Calculated properties

## tetragonal Ta5Be2As (I4/mcm)
r2SCAN meta-GGA results
bulk modulus K: 210 GPa

## TiGe4O10 (P-1)
r2SCAN meta-GGA results
bulk modulus K: 248 GPa